First-principles data

Crystal; Symmetry; Case; Theory; Remark; Isotropic ⁷⁵As hyperfine coupling a [MHz]; Axial ⁷⁵As hyperfine coupling b (A∥ = a + 2b) [MHz]
zincblende gallium(III) arsenide; F-43m; O replacing As neighboring Si replacing Ga (O_{As}–Si_{Ga}), charge +1, spin 1/2, about C1 symmetry, nucleus: As with 4 Ga at 2.44 to 2.46 Å, 2.46 Å from the atom with the most spin; PBEsol on HSE06 geometries; "this charge is never the stable one; the isotropic part lacks core polarization; in a test radical the isotropic part was over 25% off the all-electron value"; 59.3; 13.9